Computed values

We ran r²SCAN+rVV10 on monolayer AlInSSe₂ in the α-In₂Se₃ structure (bottom to top: Se-Al-S-In-Se) (polar structure (tetrahedral metal below), homogeneous reversal with the lattice fixed, starting from tetrahedral metal below and octahedral above, s is the all-atom path length) (remark: not checked against measurements) and found that its electrostatic potential step at s = 0.33 Å (vacuum above minus below) is -1.60 V, its electrostatic potential step at s = 0.66 Å (vacuum above minus below) is -1.50 V, its electrostatic potential step at s = 0.99 Å (vacuum above minus below) is -1.37 V, its electrostatic potential step at s = 1.33 Å (vacuum above minus below) is -1.18 V, its electrostatic potential step at s = 1.75 Å (vacuum above minus below) is -0.82 V and its electrostatic potential step at s = 2.1 Å (vacuum above minus below) is -0.44 V.